bare RuAl(110), surface Ru atom (bonded to 6 Al and 4 Ru, and to C and Co of the adsorbate; 0.2 Å above the adsorbate-free surface's top heavy atom; one of 2 alike) beside reacted dicobalt hexacarbonyl tert-butylacetylene (split into C10H9Co2O4 (on Al and Ru), 2 × CO (on Ru) and H (on Ru)), coverage 1.00 per nm² by r2SCAN ΔSCF on r2SCAN+rVV10 geometries (remark: its lab check passed, but had no case like this; other products may be lower) → Ru 3d5/2 core-level shift with respect to the substrate line 0.75 eV, initial-state contribution to the Ru 3d5/2 core-level shift relative to the substrate peak 0.56 eV, Ru 3d5/2 XPS shift due to final-state effects, measured from the substrate's own peak 0.19 eV